DFT results

crystal  space group  system  method  result
tetragonal Cu2AlGe2Si2BAs8  P-4  wavelength: 193  HSE06 with independent particles  absorption coefficient at 193 nm on HSE06's bands 180.19 per μm; electronic permittivity by independent particles on HSE06's bands 11.70
monoclinic CsSi8H  P2_1/m  wavelength: 193  HSE06 with independent particles  absorption coefficient at 193 nm on HSE06's bands 167.19 per μm; electronic permittivity by independent particles on HSE06's bands 9.33
tetragonal Nd2SnS4  I-42d  wavelength: 193  HSE06 with independent particles  absorption coefficient at 193 nm on HSE06's bands 150.84 per μm; electronic permittivity by independent particles on HSE06's bands 8.57
rhombohedral CoBO3  R-3c  wavelength: 193  HSE06 with independent particles  absorption coefficient at 193 nm on HSE06's bands 80.58 per μm; electronic permittivity by independent particles on HSE06's bands 4.53; Abbe number on HSE06's bands 21.6
TaON  Pmn21  wavelength: 193  HSE06 with independent particles  absorption coefficient at 193 nm on HSE06's bands 105.66 per μm; electronic permittivity by independent particles on HSE06's bands 6.87